compound, space group, case, method, result, experiment
zinc-blende MgSe, -, +1.5% biaxial strain in the (111) plane, DFT (PBEsol), lowest optical phonon at the zone centre (negative if imaginary) 263.2 cm⁻¹; mean lattice thermal conductivity at 300 K 19.45 W/(m K); lattice thermal conductivity across the c axis at 300 K 19.89 W/(m K); lattice thermal conductivity along the c axis at 300 K 18.55 W/(m K); mean lattice thermal conductivity at 300 K with a single isotope of each element 20.89 W/(m K), -
wurtzite BeO, P6_3mc, +5.4% shear strain between [11-20] and [0001], DFT (PBEsol), lowest optical phonon at the zone centre (negative if imaginary) 321.3 cm⁻¹; mean lattice thermal conductivity at 300 K 337.2 W/(m K); lattice thermal conductivity across the c axis at 300 K 340.1 W/(m K); lattice thermal conductivity along the c axis at 300 K 331.6 W/(m K); mean lattice thermal conductivity at 300 K with a single isotope of each element 344.0 W/(m K), "unstrained BeO (P63mc): thermal conductivity 260 W/(m K) (ceramic, 293 K); unstrained BeO (bromellite, P63mc): thermal conductivity 370 W/(m K) (in the basal plane); unstrained BeO (wurtzite, P63mc): thermal conductivity 250 W/(m K) (ceramic)"
ZnSiS3, R-3, -, rVV10, lowest optical phonon at the zone centre (negative if imaginary) 68.33 cm⁻¹, -
BaMg3La2, P4/mmm, -4.5% uniaxial strain along [110], PET-OMAD-S (machine-learned potential), lowest optical phonon at the zone centre (negative if imaginary) 52.29 cm⁻¹, -
ScAl4Sb5, I-4, -, DFT-LDA, lowest optical phonon at the zone centre (negative if imaginary) 61.80 cm⁻¹, -
YSc3O6, R-3, -, r2SCAN meta-GGA, lowest optical phonon at the zone centre (negative if imaginary) 136.3 cm⁻¹; mean lattice thermal conductivity at 300 K 9.740 W/(m K); lattice thermal conductivity across the c axis at 300 K 11.03 W/(m K); lattice thermal conductivity along the c axis at 300 K 7.166 W/(m K); mean lattice thermal conductivity at 300 K with a single isotope of each element 9.742 W/(m K), -
B2NSb, R3m, -, DFT (PBEsol), lowest optical phonon at the zone centre (negative if imaginary) -192.1 cm⁻¹, -
AuCu, I4_1/amd, -, PET-MAD-S 1.6 (machine-learned potential), lowest optical phonon at the zone centre (negative if imaginary) 96.04 cm⁻¹, -
SrPt2Cd3, P6/mmm, -, r2SCAN meta-GGA, lowest optical phonon at the zone centre (negative if imaginary) 56.17 cm⁻¹, -
NbCu2Ag, P4/mmm, -, DFT (PBEsol), lowest optical phonon at the zone centre (negative if imaginary) 99.90 cm⁻¹; electrons' mean free path at 300 K 4.882 nm, -
Hf2VMo2, R-3m, -, PET-OMAD-S (machine-learned potential), lowest optical phonon at the zone centre (negative if imaginary) 121.6 cm⁻¹, -
Mg3Rh2CuIn3, P-62m, -, HSE06 hybrid DFT, lowest optical phonon at the zone centre (negative if imaginary) 93.00 cm⁻¹, -
B2 NiMn, Pm-3m, +1.6% uniaxial strain along [110], DFT (PBEsol), lowest optical phonon at the zone centre (negative if imaginary) 251.4 cm⁻¹, -
IrSF, P3m1, at 2 GPa, optPBE-vdW, lowest optical phonon at the zone centre (negative if imaginary) 223.4 cm⁻¹, -
Nb5VMo2, C2, -1.5% uniaxial strain along [100], r2SCAN meta-GGA, lowest optical phonon at the zone centre (negative if imaginary) 151.2 cm⁻¹, -
NaMg2AlS4, I-42m, "+2.4% biaxial strain in the (100) plane, other dimensions held", r2SCAN+D3(BJ), lowest optical phonon at the zone centre (negative if imaginary) 119.1 cm⁻¹; mean electronic relative permittivity 3.726; long-wavelength refractive index (mean over directions) 1.930, -
LaYCu2O2Te2, P4mm, -, MACE-MPA-0 (machine-learned potential), lowest optical phonon at the zone centre (negative if imaginary) 50.29 cm⁻¹, -
Sr6Se3TeS2, C2/m, -, HSE06 hybrid DFT, lowest optical phonon at the zone centre (negative if imaginary) 60.25 cm⁻¹, -
Na4BaAs2, R-3m, -, SG4, lowest optical phonon at the zone centre (negative if imaginary) 64.42 cm⁻¹, -
InBPSb, R3m, -, MACE-MPA-0 (machine-learned potential), lowest optical phonon at the zone centre (negative if imaginary) 21.57 cm⁻¹, -
TiTaNbIr, F-43m, "-1.5% biaxial strain in the (001) plane, other dimensions held", PET-MAD-S 1.6 (machine-learned potential), lowest optical phonon at the zone centre (negative if imaginary) 137.1 cm⁻¹, -
TaNiGa, F-43m, +2% biaxial strain in the (001) plane, r2SCAN meta-GGA, lowest optical phonon at the zone centre (negative if imaginary) 185.8 cm⁻¹, -
RbKAlF5, Pmmm, -, r2SCAN meta-GGA, lowest optical phonon at the zone centre (negative if imaginary) 73.74 cm⁻¹; mean electronic relative permittivity 1.838; long-wavelength refractive index (mean over directions) 1.356, -
PdCd, Pnma, -, r2SCAN meta-GGA, lowest optical phonon at the zone centre (negative if imaginary) 63.65 cm⁻¹, -